Calculated properties

| Formula | Space group | System | Functional | Remark | Result | expt. |
|---|---|---|---|---|---|---|
| MnAuTe4 | #10 | - | r2SCAN | - | theoretical band gap Eg 0.0 eV | - |
| K2LiFe3Se4 | #15 | - | r2SCAN | - | theoretical band gap Eg 0.6 eV | - |
| Ta3Ir13P2 | #123 | - | r2SCAN | - | calculated density 19.51 g/cm^3; energy above the lowest-energy combination of other phases -1 meV atom⁻¹; E_coh 7.51 eV per atom; DOS at EF 0.43 per eV per atom | - |
| PdCr2O4 | #141 | - | r²SCAN+U | - | maximum atomic magnetic moment μ_max 2.40 μB; net magnetization 0.60 T; Fermi-level spin polarization magnitude 100 % | - |
| Sc2Ta6Be2C9 | #166 | - | r2SCAN | - | atomic volume 11 A^3/atom | - |
| CaPdO2 | #12 | - | HSE06 | - | theoretical min. direct gap 3.56 eV | - |
| CsSmCdTe3 | Cmcm | - | PBE | - | calculated density 5.37 g/cm^3; energy above the lowest-energy combination of other phases -17 meV atom⁻¹ | density = 5.689 g/cm³ (orthorhombic, calculated from X-ray cell) |
| Li2YAu4 | I4/mmm | - | r2SCAN | - | theoretical band gap Eg 0.0 eV | - |
| orthorhombic lead(II) oxide | - | - | r2SCAN | - | bulk modulus 20 GPa | bulk modulus = 22.7 GPa (massicot, single crystal, isothermal, single-crystal XRD compression) |
| V2SiB2 | #65 | - | r2SCAN | - | shear modulus 134 GPa; E-modulus 338 GPa | - |
| beta-copper(I) iodide | #164 | - | r2SCAN | - | formation energy per atom -0.2 eV per atom | CuI (F-43m): formation enthalpy = -67.8 kJ/mol (298.15 K) |
| LiFe3C | #221 | - | PBE | - | calculated density 5.78 g/cm^3; energy above the lowest-energy combination of other phases 100 meV atom⁻¹; E_coh 4.74 eV per atom; DOS at EF 0.74 per eV per atom | - |
| SbAsP2Se6 | #1 | - | r²SCAN+rVV10 | - | atomic volume 27 A^3/atom | - |
| Mn3Se2S4 | #156 | - | r²SCAN+rVV10 | the magnetic order is undecided | maximum atomic magnetic moment μ_max 3.10 μB; net magnetization 0.61 T; Fermi-level spin polarization magnitude 97 %; ferromagnetic stabilization energy relative to the lowest competing magnetic order 1 meV per magnetic atom | - |
| MnPdF4 | P21/c | - | r²SCAN+U | - | formation energy per atom -2.2 eV per atom | - |
| MgTcO3 | #148 | - | r2SCAN | - | magnetization μ_0M (r2SCAN) 0.00 T | - |
| CsCu2IBr2 | #63 | - | r2SCAN | - | atomic volume 31 A^3/atom | - |
| IrInSn | P4/nmm | no spin | r2SCAN | - | formation energy per atom -0.3 eV per atom | - |
| CeCuSn | #186 | - | r2SCAN | - | formation energy per atom -0.6 eV per atom | - |
| zavaritskite (BiOF) | P4/nmm | - | DD-r²SCANH with spin-orbit coupling | - | theoretical band gap Eg 4.9 eV | band gap = 3.6 eV (matlockite (PbFCl) type) |
| InSeBr | R3m | - | HSE06 | - | theoretical band gap Eg 2.3 eV | - |
| MgCo3O6 | C2/m | - | r²SCAN+U | - | formation energy per atom -1.5 eV per atom | - |
| C5H2NBrCl4 | #1 | - | r²SCAN+rVV10 | - | magnetic moment per atom 0.0 Bohr magnetons per atom | - |
| WSi2N4 | #194 | - | r²SCAN+rVV10 | - | calculated density 6.74 g/cm^3; energy above the lowest-energy combination of other phases 6 meV atom⁻¹; E_coh 6.48 eV per atom | - |
| Ir2S3 (iridium(III) sulfide) | #167 | - | r2SCAN | - | formation energy per atom -0.5 eV per atom | Ir2S3 (Pbcn): formation enthalpy = -234 kJ/mol, or -0.485 eV/atom |
| LuHO (lutetium oxyhydride) | #129 | - | vdW-DF-cx | - | magnetic moment per atom 0.0 Bohr magnetons per atom | - |
| MnCo4P | #31 | - | r2SCAN | - | atomic volume 11 A^3/atom | - |
| LaAu3Sb2 | #129 | - | r2SCAN | - | bulk modulus 81 GPa | - |
| rorisite (calcium fluorochloride) | - | - | r²SCAN+rVV10 | - | formation energy per atom -3.6 eV per atom | - |
| SrCrF4 | #140 | - | r²SCAN+U+rVV10 | the magnetic order is undecided | maximum atomic magnetic moment μ_max 3.06 μB; net magnetization 0.54 T; ferromagnetic stabilization energy relative to the lowest competing magnetic order 0.0 meV per magnetic atom | - |
| Mg7Ag | #123 | - | r2SCAN | - | atomic volume 22 A^3/atom | - |
| Zr4SiSb2 | #140 | - | PBE | - | atomic volume 22 A^3/atom | - |